Computed values

aqueous oxidation of the Si-As bond of SiH2(OH)-AsH2 (a cluster model of arsenic-doped silicon) by H2O2 with NH3, 3 additional explicit water molecules, 1 M preassociated etchant, stepwise oxidation | ωB97M-V/C-PCM//B3LYP-D4 (remark: this method missed its lab check) | ΔG‡ at 25 °C (maximum rise in G from the reactants or any prior minimum): 57.7 kJ/mol | log10 of the Eyring rate constant per bond (s⁻¹) at 25 °C and 1 M preassociated etchant: 2.7
clean GaAs(110) surface, surface Ga atom (bonded to 3 As, and to Cl and Zr of the adsorbate; 0.6 Å below the adsorbate-free surface's top heavy atom) beside intact adsorbed ZrCl4, coverage = 0.74/nm2 | r²SCAN ΔSCF on r²SCAN+rVV10 geometries (remark: its lab check passed, but had no case like this; its calibration, in a metal, may not carry over) | E_B(Ga 2p3/2) (adsorbate-free surface E_vac = 0, calibrated to one experimental line): 1122.11 eV
amorphous In-Ga mixed oxide with a molar In-to-Ga ratio of 1:1, Ga atom (bonded to 4 O; 3.66 Å from the defect) at an O vacancy holding one H (charge +1; as H on metal; the missing O was bonded to 3 Ga; nearest metals Ga at 1.7 Å, Ga at 2.0 Å, Ga at 2.3 Å, Ga at 3.3 Å and In at 3.5 Å) | r2SCAN (remark: not checked against measurements; a learned potential made the glass; without the cell's charged background, about 0.2 eV higher per unit of positive charge; with the core hole its sign may differ) | initial-state ΔBE(Ga 1s) vs. the Ga mean in the defect-free film: 0.31 eV | Ga 1s binding energy shift in the initial-state approximation, relative to the same atom without the defect: -0.01 eV
single Zr atom adsorbed at a close-packed step of Nb(110) | transition-state theory on PBEsol (remark: the same calculation in r2SCAN+rVV10 missed its lab check on barriers) | per-path rate constant for interlayer hopping down the step at 25 °C: 2.1e-11 s⁻¹ | per-path rate constant for interlayer hopping down the step at 100 °C: 8.9e-07 s⁻¹ | per-path rate constant for interlayer hopping down the step at 250 °C: 0.17 s⁻¹ | per-path rate constant for interlayer hopping down the step at 400 °C: 140 s⁻¹
amorphous InGaZnO4 of low density (5.24 g/cm³), H atom (neighbours Ga at 1.64 Å (which has 3 O), Ga at 1.84 Å (3 O); nearest O at 2.65 and 2.74 Å) at an O vacancy holding one H (charge 0; as H on metal; the missing O was bonded to 2 Ga and 1 Zn; nearest metals Ga at 1.8 Å, Ga at 1.8 Å, In at 3.0 Å, Zn at 3.1 Å and Zn at 4.0 Å) | r2SCAN (remark: a learned potential made the glass; this form is never the stable one in HSE06) | s-orbital spin population in the atom's PAW sphere: 0.007 electrons
cuprite (Cu2O), complex of a chlorine substitutional on oxygen and a zinc substitutional on copper, charge 0, atom: Cl with 5 Cu at 2.18 to 2.71 Å, part of the defect | r2SCAN | Cl Bader charge q (ground state): -0.64 e
amorphous Si3N4 with 4.3 NH2 and 4.3 NH per nm², reaction N-H* + SiH3(NiPr2) → N-SiH3* + HNiPr2 (first ligand exchange), computational cell spanning 1.16 nm^2 | RPBE//r²SCAN+rVV10 (remark: r2SCAN+rVV10 missed its lab check on barriers; its edge-sharing tetrahedra may be unusually reactive; one patch of a glass that a learned potential made) | E_a (from the adsorbed state): 1.50 eV | energy of the activated complex with the isolated reactants taken as zero: 1.99 eV | E_a,rev (from adsorbed products): 1.91 eV | overall barrier E_b (biggest climb from any state to a downstream state, up to and including desorption): 1.99 eV
reactant complex of the gas-phase oxidative addition CuCp + H2O → CuHCp(OH), multiplicity: singlet | ωB97X-D3(BJ) | O-H internuclear distance for the bond broken in going from reactants to products: 0.97 angstrom | Mayer bond order (MBO) of the O–H bond cleaved during the reaction: 0.96 | Cu–O separation for the bond created by the reaction: 2.03 angstrom | bond order (Mayer) of the Cu–O bond formed on going from reactants to products: 0.36 | Cu–H separation for the bond created by the reaction: 2.54 angstrom | bond order (Mayer) of the Cu–H bond formed on going from reactants to products: 0.00